Simulation summary

When an O atom (of a hydroxyl; neighbours Ga at 1.86 Å (which has 4 O), Ga at 1.90 Å (5 O); H at 0.983 Å; 0.98 Å from the defect) at interstitial H (charge +1; as a hydroxyl; nearest metals Ga at 2.4 Å, Ga at 2.6 Å, Ga at 2.6 Å, Ga at 2.8 Å and Ga at 3.4 Å) in amorphous oxide of Ga and Zn in the atomic ratio 5:1 is calculated with HSE06 ΔSCF on r2SCAN geometries (remark: a learned potential made the glass; includes a lasting rearrangement of the glass; without the cell's charged background, about 0.2 eV higher per unit of positive charge), the E_B(O 1s) − ⟨E_B(O 1s, defect-free film)⟩ is 1.36 eV.
We ran HSE06 ΔSCF on an O atom (bonded to 3 Si at 1.69 to 1.75 Å; 4.0 Å from the defect's centre; 0.4 Å into the amorphous SiO2 from the interface) at an O vacancy (charge +2; 2.7 Å into the amorphous SiO2 from the interface) in a stack of Si3N4 capped with SiO2 (remark: atoms' shifts narrowly missed their lab check; one small model of the interface) and found that its O 1s BE shift (reference: mean peak position inside the amorphous SiO2, defect absent) is 2.94 eV.
When an O atom (of a hydroxyl; neighbours Ga at 1.97 Å (which has 4 O), In at 2.24 Å (5 O), Zn at 2.31 Å (5 O); H at 0.966 Å; 0.97 Å from the defect) at interstitial H (charge +1; as a hydroxyl; nearest metals Ga at 2.4 Å, In at 2.6 Å, Zn at 2.8 Å, Ga at 3.2 Å and Zn at 3.3 Å) in amorphous InGaZnO4 of low density (4.75 g/cm³) is calculated with r2SCAN ΔSCF (remark: a learned potential made the glass; without the cell's charged background, about 0.2 eV higher per unit of positive charge), the E_B(O 1s) − ⟨E_B(O 1s, defect-free film)⟩ is 1.90 eV.
When interstitial Co in sapphire (alumina) (charge +3, atom: O with 1 Co at 1.88 Å and 4 Al at 1.90 to 2.15 Å, 1.9 Å from the defect) is calculated with HSE06 ΔSCF on r2SCAN geometries (remark: such values missed their lab check), the O 1s binding energy shift with respect to the pristine bulk is 1.97 eV.